{"compound": "SnPt₂Er", "space_group": "No. 194", "method": "r2SCAN", "ε2 at 0.5 eV excluding the intraband (Drude) term": 40, "ε2 at 0.75 eV excluding the intraband (Drude) term": 19, "ε2 at 1 eV excluding the intraband (Drude) term": 31, "ε2 at 1.25 eV excluding the intraband (Drude) term": 32, "ε2 at 1.5 eV excluding the intraband (Drude) term": 15, "ε2 at 2 eV excluding the intraband (Drude) term": 11}
{"compound": "Bi₂TiZr₆", "space_group": "No. 189", "method": "r2SCAN", "ε2 at 3 eV excluding the intraband (Drude) term": 15, "ε2 at 5 eV excluding the intraband (Drude) term": 10}
{"compound": "Cu₅Mn", "space_group": "No. 65", "method": "r2SCAN", "ε2 at 0.5 eV excluding the intraband (Drude) term": 45, "ε2 at 0.75 eV excluding the intraband (Drude) term": 22, "ε2 at 1 eV excluding the intraband (Drude) term": 12, "ε2 at 1.25 eV excluding the intraband (Drude) term": 10, "ε2 at 1.5 eV excluding the intraband (Drude) term": 11, "ε2 at 2 eV excluding the intraband (Drude) term": 11}
{"compound": "AgCu₃Sc₄", "space_group": "No. 123", "method": "r2SCAN", "ε2 at 0.5 eV excluding the intraband (Drude) term": 83, "ε2 at 0.75 eV excluding the intraband (Drude) term": 30, "ε2 at 1 eV excluding the intraband (Drude) term": 12, "ε2 at 1.25 eV excluding the intraband (Drude) term": 7.7, "ε2 at 1.5 eV excluding the intraband (Drude) term": 6.7, "ε2 at 2 eV excluding the intraband (Drude) term": 6.7}
{"compound": "ScMgMo", "space_group": "P4/nmm", "method": "r2SCAN", "ε2 at 0.5 eV excluding the intraband (Drude) term": 77, "ε2 at 0.75 eV excluding the intraband (Drude) term": 60, "ε2 at 1 eV excluding the intraband (Drude) term": 43, "ε2 at 1.25 eV excluding the intraband (Drude) term": 37, "ε2 at 1.5 eV excluding the intraband (Drude) term": 28, "ε2 at 2 eV excluding the intraband (Drude) term": 22}
{"compound": "PtCaGe₂", "space_group": "No. 71", "method": "r2SCAN", "ε2 at 0.5 eV excluding the intraband (Drude) term": 33, "ε2 at 0.75 eV excluding the intraband (Drude) term": 20, "ε2 at 1 eV excluding the intraband (Drude) term": 27, "ε2 at 1.25 eV excluding the intraband (Drude) term": 27, "ε2 at 1.5 eV excluding the intraband (Drude) term": 24, "ε2 at 2 eV excluding the intraband (Drude) term": 16}
{"compound": "BiAuLa", "space_group": "No. 166", "method": "r2SCAN+rVV10", "ε2 at 0.5 eV excluding the intraband (Drude) term": 68, "ε2 at 0.75 eV excluding the intraband (Drude) term": 38, "ε2 at 1 eV excluding the intraband (Drude) term": 32, "ε2 at 1.25 eV excluding the intraband (Drude) term": 21, "ε2 at 1.5 eV excluding the intraband (Drude) term": 13, "ε2 at 2 eV excluding the intraband (Drude) term": 12}
{"compound": "Zn₄MgY", "space_group": "No. 216", "method": "r2SCAN", "ε2 at 0.5 eV excluding the intraband (Drude) term": 25, "ε2 at 0.75 eV excluding the intraband (Drude) term": 40, "ε2 at 1 eV excluding the intraband (Drude) term": 73, "ε2 at 1.25 eV excluding the intraband (Drude) term": 43, "ε2 at 1.5 eV excluding the intraband (Drude) term": 45, "ε2 at 2 eV excluding the intraband (Drude) term": 26}
{"compound": "GaMoVC", "space_group": "No. 186", "method": "r2SCAN", "ε2 at 0.5 eV excluding the intraband (Drude) term": 43, "ε2 at 0.75 eV excluding the intraband (Drude) term": 38, "ε2 at 1 eV excluding the intraband (Drude) term": 34, "ε2 at 1.25 eV excluding the intraband (Drude) term": 25, "ε2 at 1.5 eV excluding the intraband (Drude) term": 18, "ε2 at 2 eV excluding the intraband (Drude) term": 15}
{"compound": "CuPdMgY", "space_group": "No. 216", "method": "r2SCAN", "ε2 at 0.5 eV excluding the intraband (Drude) term": 79, "ε2 at 0.75 eV excluding the intraband (Drude) term": 48, "ε2 at 1 eV excluding the intraband (Drude) term": 17, "ε2 at 1.25 eV excluding the intraband (Drude) term": 8.8, "ε2 at 1.5 eV excluding the intraband (Drude) term": 5.8, "ε2 at 2 eV excluding the intraband (Drude) term": 3.6}
{"compound": "Nb2VPt", "space_group": "P42/mmc", "method": "r2SCAN", "ε2 at 3 eV excluding the intraband (Drude) term": 18, "ε2 at 5 eV excluding the intraband (Drude) term": 12}
{"compound": "PdNb₂S₆", "space_group": "No. 12", "method": "r2SCAN+rVV10", "ε2 at 3 eV excluding the intraband (Drude) term": 11, "ε2 at 5 eV excluding the intraband (Drude) term": 12}
{"compound": "LaCu6In6", "space_group": "Immm", "method": "r2SCAN", "ε2 at 0.5 eV excluding the intraband (Drude) term": 62, "ε2 at 0.75 eV excluding the intraband (Drude) term": 44, "ε2 at 1 eV excluding the intraband (Drude) term": 36, "ε2 at 1.25 eV excluding the intraband (Drude) term": 32, "ε2 at 1.5 eV excluding the intraband (Drude) term": 31, "ε2 at 2 eV excluding the intraband (Drude) term": 30}
{"compound": "Y₄SiPS₂", "space_group": "No. 10", "method": "r2SCAN", "ε2 at 0.5 eV excluding the intraband (Drude) term": 2.6, "ε2 at 0.75 eV excluding the intraband (Drude) term": 1.6, "ε2 at 1 eV excluding the intraband (Drude) term": 2.6, "ε2 at 1.25 eV excluding the intraband (Drude) term": 3.6, "ε2 at 1.5 eV excluding the intraband (Drude) term": 6.8, "ε2 at 2 eV excluding the intraband (Drude) term": 7.6}
{"compound": "Zn₅Ag₄Ti", "space_group": "No. 123", "method": "r2SCAN", "ε2 at 3 eV excluding the intraband (Drude) term": 9.3, "ε2 at 5 eV excluding the intraband (Drude) term": 4.9}
{"compound": "Ba6Au3N2", "space_group": "I4/mmm", "method": "r2SCAN", "ε2 at 0.5 eV excluding the intraband (Drude) term": 40, "ε2 at 0.75 eV excluding the intraband (Drude) term": 10, "ε2 at 1 eV excluding the intraband (Drude) term": 10, "ε2 at 1.25 eV excluding the intraband (Drude) term": 13, "ε2 at 1.5 eV excluding the intraband (Drude) term": 8.5, "ε2 at 2 eV excluding the intraband (Drude) term": 5.0}
{"compound": "CuNiMg₄", "space_group": "No. 180", "method": "r2SCAN", "ε2 at 3 eV excluding the intraband (Drude) term": 8.0, "ε2 at 5 eV excluding the intraband (Drude) term": 2.6}
{"compound": "CuRhBa₂", "space_group": "No. 194", "method": "r2SCAN+rVV10", "ε2 at 0.5 eV excluding the intraband (Drude) term": 50, "ε2 at 0.75 eV excluding the intraband (Drude) term": 34, "ε2 at 1 eV excluding the intraband (Drude) term": 24, "ε2 at 1.25 eV excluding the intraband (Drude) term": 12, "ε2 at 1.5 eV excluding the intraband (Drude) term": 11, "ε2 at 2 eV excluding the intraband (Drude) term": 11}
{"compound": "MoTa₂Se₆", "space_group": "No. 12", "method": "r2SCAN+rVV10", "ε2 at 0.5 eV excluding the intraband (Drude) term": 25, "ε2 at 0.75 eV excluding the intraband (Drude) term": 10, "ε2 at 1 eV excluding the intraband (Drude) term": 8.5, "ε2 at 1.25 eV excluding the intraband (Drude) term": 5.3, "ε2 at 1.5 eV excluding the intraband (Drude) term": 5.6, "ε2 at 2 eV excluding the intraband (Drude) term": 7.9}
{"compound": "PdTi₂ZrN", "space_group": "No. 123", "method": "r2SCAN", "ε2 at 3 eV excluding the intraband (Drude) term": 9.9, "ε2 at 5 eV excluding the intraband (Drude) term": 7.7}
{"compound": "Ru₅Ta₂Ge", "space_group": "No. 55", "method": "r2SCAN", "ε2 at 3 eV excluding the intraband (Drude) term": 34, "ε2 at 5 eV excluding the intraband (Drude) term": 15}
{"compound": "Al₂Ga₄La", "space_group": "No. 71", "method": "r2SCAN", "ε2 at 0.5 eV excluding the intraband (Drude) term": 24, "ε2 at 0.75 eV excluding the intraband (Drude) term": 36, "ε2 at 1 eV excluding the intraband (Drude) term": 42, "ε2 at 1.25 eV excluding the intraband (Drude) term": 49, "ε2 at 1.5 eV excluding the intraband (Drude) term": 34, "ε2 at 2 eV excluding the intraband (Drude) term": 34}
{"compound": "SnMo₃V₄", "space_group": "No. 123", "method": "r2SCAN", "ε2 at 0.5 eV excluding the intraband (Drude) term": 71, "ε2 at 0.75 eV excluding the intraband (Drude) term": 62, "ε2 at 1 eV excluding the intraband (Drude) term": 56, "ε2 at 1.25 eV excluding the intraband (Drude) term": 59, "ε2 at 1.5 eV excluding the intraband (Drude) term": 45, "ε2 at 2 eV excluding the intraband (Drude) term": 29}
{"compound": "Ni2InSn", "space_group": "Pmmn", "method": "r2SCAN", "ε2 at 3 eV excluding the intraband (Drude) term": 14, "ε2 at 5 eV excluding the intraband (Drude) term": 6.1}
{"compound": "Au₄Si", "space_group": "No. 229", "method": "r2SCAN", "ε2 at 0.5 eV excluding the intraband (Drude) term": 48, "ε2 at 0.75 eV excluding the intraband (Drude) term": 110, "ε2 at 1 eV excluding the intraband (Drude) term": 75, "ε2 at 1.25 eV excluding the intraband (Drude) term": 47, "ε2 at 1.5 eV excluding the intraband (Drude) term": 36, "ε2 at 2 eV excluding the intraband (Drude) term": 25}
{"compound": "In₂CoLaTe", "space_group": "No. 123", "method": "r2SCAN+rVV10", "ε2 at 3 eV excluding the intraband (Drude) term": 23, "ε2 at 5 eV excluding the intraband (Drude) term": 10}
{"compound": "CaAu2Al", "space_group": "R-3m", "method": "r2SCAN", "ε2 at 0.5 eV excluding the intraband (Drude) term": 37, "ε2 at 0.75 eV excluding the intraband (Drude) term": 20, "ε2 at 1 eV excluding the intraband (Drude) term": 12, "ε2 at 1.25 eV excluding the intraband (Drude) term": 7.1, "ε2 at 1.5 eV excluding the intraband (Drude) term": 9.9, "ε2 at 2 eV excluding the intraband (Drude) term": 6.1}
{"compound": "PdNiTe₃", "space_group": "No. 6", "method": "r2SCAN", "ε2 at 3 eV excluding the intraband (Drude) term": 8.6, "ε2 at 5 eV excluding the intraband (Drude) term": 5.1}
{"compound": "In₅ZnMg₆", "space_group": "No. 10", "method": "r2SCAN", "ε2 at 0.5 eV excluding the intraband (Drude) term": 35, "ε2 at 0.75 eV excluding the intraband (Drude) term": 13, "ε2 at 1 eV excluding the intraband (Drude) term": 13, "ε2 at 1.25 eV excluding the intraband (Drude) term": 35, "ε2 at 1.5 eV excluding the intraband (Drude) term": 20, "ε2 at 2 eV excluding the intraband (Drude) term": 33}
{"compound": "Zn₅PtNi₂Mg₂", "space_group": "No. 127", "method": "r2SCAN", "ε2 at 3 eV excluding the intraband (Drude) term": 12, "ε2 at 5 eV excluding the intraband (Drude) term": 5.8}
{"compound": "Sn₄Ni₃U₃", "space_group": "No. 220", "method": "r2SCAN", "ε2 at 3 eV excluding the intraband (Drude) term": 14, "ε2 at 5 eV excluding the intraband (Drude) term": 10}
{"compound": "TiRh4Zn3", "space_group": "I4/mmm", "method": "r2SCAN", "ε2 at 3 eV excluding the intraband (Drude) term": 20, "ε2 at 5 eV excluding the intraband (Drude) term": 7.9}